Calculated properties

compound  space group  case  method  magnetic-ion character at the poorer band edge in DMFT, set to 0 if gapless or if a wide band determines the gap [%]
Zr2TiN2  C2/m  -  r2SCAN+DMFT at 600 K  0.00
CrNb₄Se₈  P6₃/mmc, hexagonal  double counting: fixed, kelvin: 600  r2SCAN+DMFT at 600 K with a fixed double counting  0.00
FePdP  Pnma, orthorhombic  double counting: fixed, bands: r2scan, kelvin: 600  r2SCAN+DMFT at 600 K with a fixed double counting  0.00
Zr₆MnRu₃Al₂O₂  R3̄m, rhombohedral  double counting: fixed, bands: r2scan, kelvin: 600  r2SCAN+DMFT at 600 K with a fixed double counting  0.00